First-principles data

r²SCAN+rVV10 predicts that cubic In3TaS4 (space group I-43m, no. 217) has a net magnetic moment of 0.00 μB per atom.